Simulation summary

vanadium dioxide fluoride (VO₂F) in Pna2₁, No. 33
functional: r2SCAN+rVV10
net magnetization: 0.00 μ_B/atom

GaSeCl₇ in R3m, No. 160
functional: r2SCAN+D4
net magnetization: 0.00 μ_B/atom

Po₂O₃(CO₃) in Cmc2₁, No. 36
functional: r2SCAN+rVV10
net magnetization: 0.00 μ_B/atom

NbPb₄Se₂ in P3m1, No. 156
functional: PBEsol
net magnetization: 0.00 μ_B/atom

SrAlGe in P63/mmc
functional: PBEsol
net magnetization: 0.00 μ_B/atom

BaMo₂As₂ in P-6m2, No. 187
functional: r2SCAN+rVV10
net magnetization: 0.00 μ_B/atom

Li₃Pd₂Pt in P-3m1, No. 164
functional: r2SCAN
net magnetization: 0.00 μ_B/atom

KBaNbO₄ in Aem2, No. 39
functional: HSE06
net magnetization: 0.00 μ_B/atom

Hf₂ReAg in P4/mmm, No. 123
functional: r2SCAN
net magnetization: 0.00 μ_B/atom

BaBi₂ in Cmcm, No. 63
functional: r2SCAN+rVV10
net magnetization: 0.00 μ_B/atom

Lu2Ni2Pb in Cmmm
functional: r2SCAN+rVV10
net magnetization: 0.00 μ_B/atom

BaZn₂Al₂ in I4/mmm, No. 139
functional: r2SCAN
net magnetization: 0.00 μ_B/atom

lead(II) metavanadate (PbV₂O₆) in R3m, No. 160
functional: r2SCAN
net magnetization: 0.00 μ_B/atom

HgPd₂PtS₄ in P2₁/c, No. 14
functional: r2SCAN
net magnetization: 0.00 μ_B/atom

Al(IO3)3 in P63
functional: r2SCAN
net magnetization: 0.00 μ_B/atom

Li₅Cu₅Zn₆Ga₄ in I-4, No. 82
functional: r2SCAN
net magnetization: 0.00 μ_B/atom

Rb₄MgZnO₄ in I222, No. 23
functional: r2SCAN
net magnetization: 0.00 μ_B/atom

Sc₂OSe₂ in I4/mmm, No. 139
functional: r2SCAN
net magnetization: 0.00 μ_B/atom

potassium scandium pyrophosphate (KScP₂O₇) in R3, No. 146
functional: r2SCAN
net magnetization: 0.00 μ_B/atom

HgSnF₆ in R-3, No. 148
functional: r2SCAN
net magnetization: 0.00 μ_B/atom

InGaS₂ in P6₃mc, No. 186
functional: r2SCAN+rVV10
net magnetization: 0.00 μ_B/atom

Sr₂Sb in I4/mmm, No. 139
functional: r2SCAN+rVV10
net magnetization: 0.00 μ_B/atom

TiNiBe2 in P4/mmm
functional: r2SCAN
net magnetization: 0.24 μ_B/atom

CsPb₂ClF₄ in R-3m, No. 166
functional: r2SCAN+rVV10
net magnetization: 0.00 μ_B/atom

Ca₂PdC₃ in P-3m1, No. 164
functional: r2SCAN
net magnetization: 0.00 μ_B/atom

K₂ZrS₃ in C2/c, No. 15
functional: r2SCAN+rVV10
net magnetization: 0.00 μ_B/atom

K6CdO4 in P63mc
functional: r2SCAN
net magnetization: 0.00 μ_B/atom

YHSe in P63/mmc
functional: r2SCAN
net magnetization: 0.00 μ_B/atom

CoZnSn₂ in P-3m1, No. 164
functional: PBEsol
net magnetization: 0.00 μ_B/atom

LuCdIn in P-62m, No. 189
functional: r2SCAN
net magnetization: 0.00 μ_B/atom

InTaO₃ in R-3, No. 148
functional: r2SCAN
net magnetization: 0.00 μ_B/atom

HgPtO₂ in R-3m, No. 166
functional: optB86b-vdW
net magnetization: 0.00 μ_B/atom